Compound  Symmetry  Case  Theory  Remark  Result
α-quartz SiO2  P3221  C on Si's site next to N on O's site, charge -1  r²SCAN  -  Bader charge of Si (one atom 3.9 Å from the defect's centre) 3.23 e
low-density amorphous structure of InGaZnO4 at 4.75 grams per cubic centimetre  -  O atom (bonded to 2 In and 1 Ga; 2.37 Å from the defect) at interstitial H (charge +1; as a hydroxyl; nearest metals Ga at 2.4 Å, Zn at 2.6 Å, Ga at 3.2 Å, In at 3.2 Å and Ga at 3.4 Å)  r²SCAN  such values missed their lab check; a learned potential made the glass; includes a lasting rearrangement of the glass; the sign means little, as η is near 1  quadrupole coupling C_Q of ¹⁷O 4.17 MHz; field-gradient asymmetry η 0.91
the reaction MoOCl4* + B* → MoOCl3* + BCl* on Mo(110) precovered with 23.2 B per nm²  -  1.12 nm² cell  harmonic transition-state theory on rev-vdW-DF2  this method missed its lab check on clean surfaces' barriers; the barrier may be too high, as the path starts above the reactants' lowest state; DFT didn't follow the whole path  log10 of the backward rate constant in s⁻¹ (300 °C, per site at unit coverages) -11.4
wurtzite Al0.75Sc0.25N with titanium substituted on 18.8% of cation sites and a compensating cation-vacancy concentration of 6.25% of cation sites  -  stress-free, one quasi-random Al24Sc12Ti9N48 cell, single domain  r2SCAN+rVV10  not checked against measurements  elastic constant C11 280 GPa; elastic constant C12 156 GPa; elastic constant C13 131 GPa; elastic constant C33 137 GPa; elastic constant C44 107 GPa
BPSG with an atomic ratio B:P:Si = 3:2:14 (modeled as Si28B6P4O75)  -  reaction B-O + NH3 → B-NH2 + H-O of one molecule with one B-O bond, at one 1.36 Å bond picked as typical, with the attacked B bonded to 3 O, and the leaving O to 1 B and 1 Si at an angle of 127° to the bond  rev-vdW-DF2 on r2SCAN+rVV10 geometries  not checked against measurements; the glass is a bond-switching model  energy of the molecule beside the bond before it reacts (relative to the free gas and the empty glass) -0.74 eV
fluorinated (-111)-oriented slab of monoclinic ZrO2 with 18.0 × 10¹⁴ fluorine atoms per cm²  -  ligand transfer F* + AlCl(CH3)2 → Cl* + AlF(CH3)2, which hands Cl to a top Zr atom (originally bonded to 5 F and 3 O), 1.33 nm² cell  ωB97M-V//r2SCAN+rVV10  r2SCAN+rVV10 missed its lab check on barriers; a higher saddle may lie on the way; other bonds change too; the barrier may be largely the molecule's release from another site; the product has a lower form; the starting site has a lower form; the surface is metastable, as it has a lower form  overall barrier (largest rise from any state to a later one, desorption included) 2.45 eV
WF3 on Si-terminated tetragonal WSi2(112)  -  -  rev-vdW-DF2  some starts fell apart, so it may be short-lived  shortest bond from adsorbate W to surface Si 2.51 Å; shortest bond from adsorbate W to surface W 3.30 Å; shortest bond from adsorbate F to surface Si 1.76 Å; longest W-F bond length within the adsorbate 2.30 Å
bond scission of adsorbed Ru(PF3)2 that gives Ru(PF3)* and PF3* on the Al-terminated (100) surface of RuAl  -  -  harmonic transition-state theory on rev-vdW-DF2  this method missed its lab check on barriers  log10 of the forward rate constant in s⁻¹ (200 °C) -6.6; log10 of the forward rate constant in s⁻¹ (300 °C) -3.0; log10 of the forward rate constant in s⁻¹ (400 °C) -0.4
wurtzite GaN with In on 33.3% of the cation sites  -  (0001) film at +3% biaxial strain, one quasi-random Ga32In16N48 cell, uniform polarization reversal through the layered hexagonal structure  r²SCAN  not checked against measurements  switching barrier 381.4 meV per formula unit; energy of the reversed state relative to the start, with the dopants left in place 0.2 meV per formula unit; spontaneous polarization (half the charge switched along c) 112.3 μC/cm²
substrate-free HfO2 film with a thickness of 4 cation layers, cut parallel to the (001) plane of the polar Pca21 crystal  -  polar axis c, with 2 H2O taken up on each face and 1 × (H⁺ taken off on the positive face and H⁺ added on the negative face) per 26 Å² cell  r2SCAN+rVV10  not checked against measurements  surface energy (mean of both faces, relative to the crystal and free H2O at 0 K) -0.2 J/m²; energy relative to the bulk monoclinic (P21/c) phase and free H2O at 0 K -30.1 meV per cation; energy of the crystal that it was cut from relative to the bulk monoclinic (P21/c) phase 44.8 meV per cation
the gas-phase dissociation IrS2 → IrS + S  -  -  ωB97M-V//ωB97X-D3(BJ)  not checked against measurements; spin-contaminated  bond dissociation energy at 0 K 3.84 eV
OH/H-terminated Si(100)-(2×1) (one of each per dimer, all OH on the same side of the dimer row)  -  band of the rock of CH3 bonded to N (mixed with the rock of CH3 bonded to C; the lower in wavenumber of 2 such; 4 modes per cell) at the reacting site after the step O-H* + Hf(NEtMe)4 → O-Hf(NEtMe)3* + HNEtMe, 1.2 nm² cell  GGA-PBEsol  not checked against measurements; the product may have lower forms  infrared intensity (per cell, field normal to the surface) 0.7 km/mol
(Sr, F) co-doped rutile TiO2 with 1 Sr replacing Ti and 2 F replacing O in 16 formula units  -  lowest arrangement found, stress-free, space group P1, the ideal rutile cell's axes a ≤ b  GGA-PBEsol  the same calculation in r2SCAN+rVV10 missed its lab check; the rutile cell can't hold a distortion that may lower it; the cell is polar, so this may be a frozen ferroelectric's response; undoped rutile TiO2 comes out much too soft  soft-mode frequency along a 84 cm-1; soft-mode frequency along b 84 cm-1; soft-mode frequency along c 68 cm-1; soft-mode share of the ionic permittivity along a 0.44; soft-mode share of the ionic permittivity along b 0.27; soft-mode share of the ionic permittivity along c 0.59
zinc-blende GaAs  F-43m  P on Ga's site, charge +1, spin 1/2, about C3v symmetry, nucleus: As with 1 P at 2.46 Å and 3 Ga at 2.48 to 2.49 Å, with the most spin, mean of 3 alike  HSE  the isotropic part lacks core polarization; in a test radical the isotropic part was over 25% off the all-electron value  isotropic ⁷⁵As hyperfine coupling a 247 MHz; axial ⁷⁵As hyperfine coupling b (A∥ = a + 2b) 51.8 MHz
La-substituted wurtzite Al0.75Sc0.25N (16.7% cation-site substitution)  -  (0001) film at -3% biaxial strain, one quasi-random Al28Sc12La8N48 cell  r²SCAN  not checked against measurements  static permittivity perpendicular to c (at fixed strain) 12.92; static permittivity along c (at fixed strain) 15.35
Ru2Si  Pnma  -  r2SCAN + Boltzmann transport  this method missed its lab check; the mean free path is too short for Boltzmann transport to be reliable  phonon-limited resistivity at 673 K (along a) 138 μΩ cm; phonon-limited resistivity at 673 K (along b) 63.1 μΩ cm; phonon-limited resistivity at 673 K (along c) 115 μΩ cm; phonon-limited resistivity at 673 K (averaged over directions) 94.4 μΩ cm
the gas-phase dissociative ionization e⁻ + CoO(OH)2 → Co(OH)2⁺ + O + 2 e⁻  -  -  CCSD(T)//ωB97X-D3(BJ)  not checked against measurements; some of this molecule's thresholds have a large triples correction  thermochemical threshold energy at 0 K 12.00 eV
bare NiSi(010), in the setting Pnma, whose b is the shortest axis  -  C atom (bonded to 2 O and C, and to Si of the surface) of intact adsorbed EtCOOH, coverage 0.89 per nm²  RPBE ΔSCF on r2SCAN+rVV10 geometries  its lab check passed, but had no case like this; the thin slab distorts; the surface is metastable, as it has a lower form; at best metastable, as a reacted form is lower; a bond of the surface opens  core-level C 1s binding energy (from the Fermi level, calibrated to one measured line) 286.64 eV
(2×2)-O_hcp/Ru(0001) at θ_O = 0.25  -  surface Ru atom (bonded to H, O and 9 Ru, and to C of the adsorbate; 1.0 Å below the adsorbate-free surface's top heavy atom) beside the adsorbed product of the step RuCp2 → C10H9Ru* + H* (RuCp2 dissociates at a C-H bond of a ring), coverage 0.99 per nm²  PBEsol ΔSCF on r2SCAN+rVV10 geometries  its lab check passed, but had no case like this; the product may have lower forms  core-level Ru 3d5/2 binding energy (from the Fermi level, calibrated to one measured line) 280.21 eV; core-level Ru 3d5/2 binding-energy shift (relative to the substrate's own line) 0.21 eV
polar orthorhombic (Pca21) ZrO2 with In on 3.12% of the cation sites and Nb on 3.12% of the cation sites  -  stress-free, one quasi-random Zr30InNbO64 cell, single domain, axis 1 the long one and 3 along the polarization as counted from fluorite  HSE  not checked against measurements  elastic constant C44 88 GPa; elastic constant C55 79 GPa; elastic constant C66 118 GPa
a-Al2O3 (OH coverage 7.2 nm⁻²) after O-H(surf) + Ru(PhEt)(Et-chd)(g) → O-Ru(PhEt)(Et-chd·H)(surf)  -  reaction Ru(PhEt)(Et-chd·H)* + H2 → Ru(Et-chd·H)(H2)* + PhEt (with further changes of bonds), 1.11 nm² cell, gas at 10 Pa  transition-state theory on rev-vdW-DF2//r2SCAN+rVV10  not checked against measurements; a higher saddle may lie on the way; a lower path may exist; one patch of a glass that a learned potential made; other bonds change too; the slab has a lower form  log10 of the net rate per site in s⁻¹, ignoring competing reactions (150 °C) -0.4; log10 of the net rate per site in s⁻¹, ignoring competing reactions (250 °C) 0.4; log10 of the net rate per site in s⁻¹, ignoring competing reactions (350 °C) 0.9; log10 of the net rate per site in s⁻¹, ignoring competing reactions (450 °C) 1.4
loss of one H atom from adsorbed SiH4 to the Rh(111) surface, leaving SiH3* and H*, at a chlorine precoverage of 7.0 atoms per nm²  -  1.01 nm² cell  harmonic transition-state theory on RPBE//rev-vdW-DF2  -  log10 of the reaction probability per collision from the gas (300 °C, if the layer doesn't block it) -1.4
pair of neutral V and Pd atoms in vacuum  -  lowest electronic state found, head-on collision, by centre-of-mass energy  scalar-relativistic PBE0  not checked against measurements  distance of closest approach (at 1 eV) 1.733 Å; distance of closest approach (at 3 eV) 1.639 Å; distance of closest approach (at 10 eV) 1.461 Å; distance of closest approach (at 30 eV) 1.263 Å; distance of closest approach (at 100 eV) 1.025 Å; distance of closest approach (at 300 eV) 0.807 Å
InCl3 adsorbed on hydroxylated β-Ga2O3(010), with 5.8 terminal OH and 5.8 bridging OH per nm²  -  coverage 0.73 per nm², intact  r2SCAN+rVV10  -  net Bader charge on the adsorbate -0.07 e; vacuum level shift on adsorption 0.88 eV
In-Ga-Zn oxide (amorphous, 2:2:1 metal atomic ratio)  -  Ga atom (bonded to 5 O at 1.86 to 2.28 Å), defect-free, quenched sample 4  HSE06 on r2SCAN geometries  such values missed their lab check; a learned potential made the glass  quadrupole coupling C_Q of ⁷¹Ga 14.8 MHz
2H-tungsten disulfide  P63/mmc  chlorine substitutional on sulfur (Cl_S)  HSE  a charge may not be stable; this method missed its lab check  lowest stable charge -1 e
the aqueous conversion of [In(NO3)(H2O)5]²⁺ (octahedral, singlet, ligand bound by 1 O) to [In(NO3)(H2O)6]²⁺ (capped trigonal prismatic, singlet, ligand bound by 1 O)  -  balanced by liquid water; ligand, in any protonation state: nitrate  LC-ωPBE-D3(BJ)/SMD//B3LYP-D4 with no outer waters  not checked against measurements  standard Gibbs energy change at 25 °C 17.9 kJ/mol
H/Ge(110)  -  reaction AsH3(g) + H* → AsH2* + H2(g) (exchange with a surface group; the two bonds swap partners) at a surface Ge atom, 1.36 nm² cell  rev-vdW-DF2//r2SCAN+rVV10  not checked against measurements  adsorption energy before reaction (negative if bound) -0.14 eV; reaction energy (from the separated reactants to the separated products) -0.52 eV; reaction energy (from the separated reactants to the adsorbed products, before desorption) -0.56 eV; desorption energy of the gaseous product 0.04 eV
In-Ga-Zn oxide (amorphous, 4:1:1 metal atomic ratio)  -  O atom (bonded to 3 In at 2.03 to 2.20 Å), defect-free, quenched sample 3  r2SCAN with semicore states  such values missed their lab check; a learned potential made the glass  quadrupole coupling C_Q of ¹⁷O 4.83 MHz
copper dialuminide  I4/mcm  free-standing (110) nanofilm (thickness 0.99 nm), 9 atomic layers, both faces Al-terminated and cut 1.35 Å above the next Al layer, with 4.9 O atoms/nm² adsorbed in an ordered layer on the top face, 300 K, current along [1-1-1]  r²SCAN  not checked against measurements  ballistic conductance per width (Fermi level shifted by -0.2 eV) 7.00 G₀/nm; ballistic conductance per width (Fermi level shifted by -0.1 eV) 7.50 G₀/nm; ballistic conductance per width (Fermi level shifted by +0.1 eV) 7.21 G₀/nm; ballistic conductance per width (Fermi level shifted by +0.2 eV) 6.92 G₀/nm
gallium nitride  -  phosphorus substitutional on nitrogen (P_N), charge +1, spin 1/2, about C1 symmetry, nucleus: P with 4 Ga at 2.23 to 2.29 Å, part of the defect and with the most spin  PBEsol on HSE06 geometries  -  net spin on the atom (in its Voronoi cell) 0.201 electrons
pristine TiN(100)  -  reaction [C6H13S]* + MoO2Cl2 → Cl* + [C6H13S]MoO2Cl at a full inhibitor layer of hexanethiol (bound by HexSH → C6H13S* + ½ H2; 5.6 per nm²), less one molecule per cell,, 1.78 nm² cell, gas at 10 Pa  transition-state theory on rev-vdW-DF2//r2SCAN+rVV10  not checked against measurements; a lower path may exist; from a constrained structure, not a true saddle; its electronic state is in doubt; the top may be a constrained point on the way into the layer; with estimated vibrations  log10 of the net rate per site in s⁻¹, ignoring competing reactions (250 °C) -11.7; log10 of the net rate per site in s⁻¹, ignoring competing reactions (400 °C) -5.8; log10 of the net rate per site in s⁻¹, ignoring competing reactions (550 °C) -2.0